Calculations on Sn incorporated on the Ge sublattice in Sr₂Pt₃Al₄Ge in P-4m2, no. 115 (on 1 of 4 sublattice sites) with vdW-DF3-opt2 (remark: doubtful: it includes the strain energy of another functional's geometry) yield a substitution energy of 0.3 eV. Calculations on Ge incorporated on the As sublattice (3-fold site) in Ba₂SrIn₂As₄ in P-1, no. 2 (on 1 of 16 sublattice sites) with optPBE-vdW (remark: doubtful: it includes the strain energy of another functional's geometry) yield a substitution energy of 0.9 eV. Calculations on Bi substituting for Se (4-fold site) in NaSe2 in I-42d (1 in 32) with HSE06 hybrid DFT (remark: doubtful: it includes the strain energy of another functional's geometry) yield a substitution energy of 1.3 eV. Calculations on Ge incorporated on the Bi sublattice (8-fold site) in MgLa₃Bi₅ in P6₃/mcm, no. 193 (on 1 of 20 sublattice sites) with SevenNet-0 (machine-learned potential) yield a substitution energy of 0.4 eV. Calculations on Pb incorporated on the Sn sublattice in TaSn₂ in P3₂12, no. 153 (on 1 of 18 sublattice sites) with HSE06 hybrid DFT (remark: doubtful: it includes the strain energy of another functional's geometry) yield a substitution energy of 0.8 eV. With DFT (PBEsol), we obtain for Pt incorporated on the Pd sublattice in Nb₆VPd in I4/mmm, no. 139 (on 1 of 4 sublattice sites) a substitution energy of -0.9 eV. With r²SCAN+rVV10, we obtain for C incorporated on the Al sublattice in C54 RuAl₂ (on 1 of 32 sublattice sites) a substitution energy of 4.7 eV. Calculations on Sc incorporated on the Zn sublattice in zinc tungstate (ZnWO₄) in P2/c, no. 13 (on 1 of 4 sublattice sites) with HSE06 hybrid DFT yield a substitution energy of -4.2 eV. Calculations on Pb incorporated on the Ge sublattice (site 1 of 3) in MgLa₂Ir₃Ge₄ in C222, no. 21 (on 1 of 12 sublattice sites) with GAM (remark: doubtful: it includes the strain energy of another functional's geometry) yield a substitution energy of 2.1 eV. With PET-OMat-S (machine-learned potential), we obtain for Si substituting for As in Rb2KAs in P63/mmc (1 in 8) a substitution energy of 2.4 eV. With HSE06 hybrid DFT, we obtain for Pt incorporated on the B sublattice in wurtzite boron phosphide (on 1 of 36 sublattice sites) (remark: doubtful: it includes the strain energy of another functional's geometry) a substitution energy of 3.4 eV. With r²SCAN+D3(BJ)-ATM, we obtain for Sc substituting for Sn in kesterite Cu2ZnSnSe4 in I-4 (1 in 5) a substitution energy of -2.8 eV.